Simulation summary

compound  symmetry  system  theory  remark  result
the aqueous cleavage of the Zn-O bond of Zn(OH)(H2O)2-OZn(OH)(H2O)2 (a cluster model of an oxide of In, Ga, Zn or Sn, such as IGZO or ITO) by oxalic acid  -  3 further explicit waters, etchant at 1 mol/L, a path on which the metal first binds the new group  ωB97M-V/SMD//B3LYP-D4  this method missed its lab check; includes the metal's uptake of water; the metal may hold too few waters; forms with a further bridge, which can be much lower, were left out  electronic energy of the post-reaction complex with respect to the separated reactants -171.7 kJ mol⁻¹
amorphous In-Ga-Zn oxide (In:Ga:Zn = 3:1:1)  -  O atom (bonded to 2 In, 1 Ga and 1 Zn; 3.57 Å from the defect) at an O vacancy holding two H (charge 0; as two H on metals; the missing O was bonded to 3 In; nearest metals In at 2.0 Å, In at 2.2 Å, In at 2.5 Å, Zn at 2.6 Å and In at 3.6 Å)  r²SCAN  such values missed their lab check; a learned potential made the glass  nuclear quadrupole coupling constant C_Q of ¹⁷O 3.07 MHz; EFG asymmetry parameter η 0.51
wurtzite GaN  P63mc  Be on Ga's site, net spin 1 μB at charge 0 and 0 μB at charge -1  HISS  this level is far from its measurements  offset ΔQ of the potential energy curve minima for charge states 0 and -1 2.97 amu^½ Å; peak atomic displacement for the 0/-1 charge-state pair 0.47 Å
gallium zinc oxide (amorphous, 1 Ga per 2 Zn)  -  O atom (bonded to 1 Ga and 2 Zn; 3.36 Å from the defect) at an O vacancy holding one H (charge -1; as H on metal; the missing O was bonded to 4 Zn; nearest metals Zn at 1.6 Å, Zn at 1.8 Å, Zn at 1.9 Å, Zn at 2.1 Å and Zn at 2.9 Å)  HSE06 on r2SCAN geometries  such values missed their lab check; a learned potential made the glass; it may ionize in a larger cell; metals trap two of the electrons, and in HSE06 such forms are almost never as stable as charge +1  nuclear quadrupole coupling constant C_Q of ¹⁷O 4.72 MHz
gaseous TaF4(OtBu)  -  name: (tert-butoxo)tetrafluorotantalum  ωB97X-D3(BJ)  -  largest fluorine–tantalum–oxygen bond angle 113 °
CH3CH* → CH3* + CH* on Ru(10-15)  -  -  harmonic transition-state theory on rev-vdW-DF2  this method missed its lab check on barriers  log10 k_fwd (s⁻¹) at 200 °C 4.0; log10 k_fwd (s⁻¹) at 300 °C 5.5; log10 k_fwd (s⁻¹) at 400 °C 6.6; common logarithm of the rate constant of the back reaction in s⁻¹ per site, at 300 °C and unit coverages -0.9
gas-phase ion-pair formation e⁻ + TiF(NMe2) → Ti(NMe2)⁺ + F⁻ + e⁻  -  -  r2SCAN-D4//ωB97X-D3(BJ)  not checked against measurements  thermochemical onset at 0 K 9.15 eV
F⁺ elimination from PbF4⁺ in vacuum to yield PbF3  -  -  ωB97M-V//ωB97X-D3(BJ)  not checked against measurements  energy change on dissociation at 0 K 6.95 eV
HfZrO4  Pc  F on O's site next to a vacancy of O, polar orthorhombic phase, Hf and Zr in alternate (001) planes, charge 0, spin 1/2, on the O site with 2 Hf and 1 Zr at a mean 2.11 Å and the O site with 2 Hf and 2 Zr at a mean 2.19 Å, about C1 symmetry, nucleus: Zr with 6 O at 2.07 to 2.25 Å, with the most spin  PBEsol on HSE06 geometries  hardly checked against measurements for such a metal; the orbital term is left out, and may be large; the isotropic part lacks core polarization  axial hyperfine parameter b of ⁹¹Zr (defined by A∥ = a + 2b) -8.99 MHz
the reaction CH4* → CH3* + H* on Si/Ti-terminated C54-TiSi2(131) (axes a < b < c)  -  -  optB88-vdW//rev-vdW-DF2  the same calculation in rev-vdW-DF2 missed its lab check  transition-state energy relative to the adsorbed reactant 0.98 eV; transition-state level on the energy profile, with the gas-phase reactant as zero 0.52 eV
isolated neutral Al–Xe atom pair  -  lowest electronic state found, interaction energy divided by the bare nuclear Coulomb repulsion  scalar-relativistic r2SCAN  not checked against measurements  Coulomb screening function at an internuclear distance of 0.25 Å 0.185; Coulomb screening function at an internuclear distance of 0.3 Å 0.148; Coulomb screening function at an internuclear distance of 0.35 Å 0.120; Coulomb screening function at an internuclear distance of 0.4 Å 0.0964; Coulomb screening function at an internuclear distance of 0.45 Å 0.0787; Coulomb screening function at an internuclear distance of 0.5 Å 0.0652
an O vacancy near the interface of SiO2 on 4H-SiC(11-20)  -  4.9 Å into the amorphous SiO2 from interface 1, at a site bonded to 2 Si  HSE06  one site in one model  total spin moment in charge state 0 0.00 Bohr magnetons; shortest Si-Si distance across the vacancy in charge state 0 2.46 Å
Zr2InN MAX phase  -  after r2SCAN structural relaxation  LAK  -  v_F (Fermi-surface average) 5.30 ×10⁵ m/s
BH2N(C(CH3)(NCH(CH3)2))(CH(CH3)2) adsorbed on Co(0001)  -  -  detailed balance with unit sticking on rev-vdW-DF2  this method missed its lab check on binding energies  log10 k_des(200 °C) in s⁻¹ -3.8; log10 k_des(300 °C) in s⁻¹ 0.5; log10 k_des(400 °C) in s⁻¹ 3.4
amorphous SiO2 with 4.1 × 10¹⁴ Si-CH3 groups/cm²  -  etch step (*O)3Si(CH3) + HF(g) + HF(g) → (*O)2SiF(CH3) + *OH + HF(g) (HF breaking the Si-O back bond, with a second HF as the proton's relay), Si site with initial Si-O bond lengths of 1.61, 1.64 and 1.66 Å and Si-C of 1.84 Å, cleavage of the 1.66 Å bond, 1.45 nm² surface cell  HSE06-D3(BJ)//r2SCAN+rVV10  not checked against measurements; a better way to the gas may need less; may include the release of crowding strain; one patch of a glass that a learned potential made; one site of one small amorphous model  desorption energy of the gas-phase product 0.33 eV
amorphous multicomponent oxide with In, Ga and Zn cations in a mole ratio of 5:1:6  -  Zn atom (bonded to 5 O; to 4 O without the defect; 3.80 Å from the defect) at an O vacancy holding one H (charge -1; as H on metal; the missing O was bonded to 2 In and 2 Zn; nearest metals In at 1.6 Å, In at 1.9 Å, In at 2.5 Å, Zn at 2.5 Å and Zn at 2.8 Å)  LAK on r2SCAN geometries  such values missed their lab check; a learned potential made the glass; it may ionize in a larger cell; metals trap two of the electrons, and in HSE06 such forms are almost never as stable as charge +1; includes a lasting rearrangement of the glass  ⁶⁷Zn quadrupole coupling constant (C_Q) -22.7 MHz
single ruthenium atom on the (100) face of silver  -  -  transition-state theory on RPBE with r2SCAN+rVV10's prefactor  the same calculation in r2SCAN+rVV10 missed its lab check on barriers; the prefactor is assumed, and may be tenfold off  per-path rate constant for adatom exchange with a surface atom at 25 °C 1.1e+07 s⁻¹; per-path rate constant for adatom exchange with a surface atom at 100 °C 1.5e+08 s⁻¹; per-path rate constant for adatom exchange with a surface atom at 250 °C 2.8e+09 s⁻¹; per-path rate constant for adatom exchange with a surface atom at 400 °C 1.4e+10 s⁻¹
aqueous cleavage of the Si-O bond of Si(OH)2-O in the ring Si(OH)2O(Si(OH)2O)2 (a cluster model of strained SiO2) by HF2⁻  -  with 3 extra explicit water molecules and 1 M etchant, via an associative route  r2SCAN-D4/SMD//B3LYP-D4  this method missed its lab check  overall free-energy barrier ΔG‡ (25 °C, largest climb from the reactants or any earlier minimum) 48.0 kJ mol⁻¹; log10 of the reaction rate per bond in 1/s from the Eyring equation at 25 °C with 1 M etchant 4.4
4H-SiC(0001) with 1 ML of H (one atop each surface Si)  -  reaction Si-H* + MoOCl4 → Si-(MoOCl4·H)*, 0.98 nm² supercell, gas pressure 10 Pa  transition-state theory on r2SCAN+rVV10  this method missed its lab check on sticking probabilities; an electron probably moves on adsorption; on the hexagonally stacked one of this polytype's two terraces  Arrhenius E_a of the reaction from the adsorbed state at 250 °C 1.57 eV; log10 of the frequency factor for reaction of the adsorbed molecule in s⁻¹ at 250 °C 11.6; log10 of the first-order rate constant for reaction of the adsorbed species, in s⁻¹, at 250 °C -3.6; log10 of forward reaction events per site per second at 250 °C, disregarding the reverse reaction -13.1
clean (110) facet of Mo  -  reaction Hf(NMe2)4 → Hf(NMe2)3* + NMe2* (Hf(NMe2)4 = tetrakis(dimethylamido)hafnium) at a full inhibitor layer of pyridine (bound by pyridine → C5H4N* + ½ H2; 4.6 per nm²), less one molecule per cell,, 1.54 nm² supercell, gas pressure 10 Pa  transition-state theory on rev-vdW-DF2//r2SCAN+rVV10  not checked against measurements; with estimated vibrations  log10 of the first-order rate constant for reaction of the adsorbed species, in s⁻¹, at 250 °C -9.8
gas-phase reaction B(NEtMe)3 + NH3 → B(NH2)(NEtMe)2 + HNEtMe  -  -  transition-state theory on PBE0-D3(BJ)  not checked against measurements; the barrier from the reactants' complex may be much higher  log10 of the reaction frequency per molecule (s⁻¹) in 100 Pa of co-reactant at 200 °C -10.3; log10 of the reaction frequency per molecule (s⁻¹) in 100 Pa of co-reactant at 300 °C -8.1; log10 of the reaction frequency per molecule (s⁻¹) in 100 Pa of co-reactant at 400 °C -6.5
rutile SnO2  P42/mnm, No. 136  vacancy-Al pair (V_O–Al_Sn), charge +2, spin 1/2, about Cs symmetry, nucleus: O with 1 Al at 1.91 Å and 2 Sn at 2.12 to 2.13 Å, 2.63 Å from the atom with the most spin, mean of 2 alike  r2SCAN on HSE06 geometries  -  ¹⁷O quadrupolar coupling constant C_Q 4.94 MHz; integrated spin magnetization in the atom's Voronoi volume 0.083 electrons
gaseous Al(iPr-amd)Cl2  -  10 Pa in 100 Pa of N2, iPr-amd: N,N'-diisopropylacetamidinate  unimolecular rate theory on r2SCAN-D4//PBE0-D3(BJ)  the same calculation in ωB97M-V missed its lab check on main-group rates  log10 of the upper-bound overall first-order rate of one-step unimolecular decomposition in s⁻¹ at 100 °C -19.2; log10 of the upper-bound overall first-order rate of one-step unimolecular decomposition in s⁻¹ at 200 °C -11.8; log10 of the upper-bound overall first-order rate of one-step unimolecular decomposition in s⁻¹ at 300 °C -6.4; log10 of the upper-bound overall first-order rate of one-step unimolecular decomposition in s⁻¹ at 400 °C -2.5; temperature at which the upper bound on the total single-step unimolecular decomposition rate constant reaches 0.01 s⁻¹ 415 °C
gaseous CrCl4  -  -  r2SCAN-D4//PBE0-D3(BJ)  -  ΔE(BS singlet − triplet) 62.1 kJ mol⁻¹